| Compound | Space group | System | Method | Remark | Conduction-band effective mass [m_e] | observed |
|---|---|---|---|---|---|---|
| BaHfSb2O8 | #12 | -0.75% (001) biaxial strain | HSE06 | - | 0.48 | - |
| Pb3Sc2O6 | #139 | - | PBEsol | - | 0.41 | - |
| B1 CsF | - | - | r2SCAN | - | 0.42 | - |
| Ca4N2BrI | #166 | - | MGGAC | - | 0.57 | - |
| PbGeSi4N8 | #6 | - | PBEsol | - | 0.53 | - |
| C16H10ZnN4O2 | #2 | pressurized to 2 GPa | HSE06+D3(BJ) | doubtful | 5.86 | - |
| SbCl5 | P63/mmc | at 1 GPa | HSE06+D3 | - | 0.42 | - |
| Sr2MgSe3 | Immm | - | PBEsol | doubtful | 0.19 | - |
| Ca2ZrSnS6 | P21/c | +1.6% biaxial strain in the (001) plane, other dimensions held | r2SCAN | - | 0.49 | - |
| Zr2SiGeO8 | #51 | - | N12 | - | 0.53 | - |
| CsScS2 | #194 | - | WC | - | 0.54 | - |
| cubic KTaO3 | - | -0.5% (110) biaxial strain | HSE06 | - | 0.40 | unstrained KTaO3 (perovskite, Pm-3m): electron mass 0.8 m_e (density-of-states, Seebeck coefficient) |
| CsRbReO4 | #82 | - | r2SCAN+rVV10 | - | 1.67 | - |
| Bi2WO6 | #41 | +1% (100) biaxial strain | r2SCAN | doubtful | 1.43 | - |
| ordered TlBr0.8I0.2 | #12 | -1.5% (001) biaxial strain | r2SCAN | doubtful | 0.33 | - |
| LiBSe2 | #122 | under uniaxial strain of -1% in the [001] direction | LDA | - | 0.39 | - |